compound & space group & case & method & net Bader charge on Hf in the ground state [e] & change in Hf Bader charge relative to the perfect crystal [e] \\
\hline
monoclinic HfO2 & P2_1/c & oxygen-site fluorine neighboring an oxygen vacancy, charge -1, on the O site with 4 Hf at 2.14 to 2.25 Å and the O site with 3 Hf at 2.04 to 2.14 Å, atom: Hf with 5 O at 2.07 to 2.25 Å and 1 F at 2.22 Å, 1.9 Å from the defect & r2SCAN & 1.72 & -0.93 \\